Computed values

HISS gives Zr3N4 in R-3m a calculated smallest valence-to-conduction band gap at the same k-point of 2.644 eV. Measurements on Zr3N4 (cubic (c-Zr3N4), I-43d) find a band gap of 1.6 eV.